Computed values

formula	symmetry	system	method	theoretical band gap [eV]
Sc3AlN4	Pm-3m	at 15 GPa	QSGW	1.36